Formula, Symmetry, System, Theory, Remark, Result
CsKO (110) surface, F4̄3m, 7.0 Å thick, PBE+D3(BJ), doubtful: it includes the strain energy of another functional's geometry, surface energy per unit area 0.31 J m⁻²
Sc4AlN5, C2/m, -, DFT-PBEsol, -, K_0 217 GPa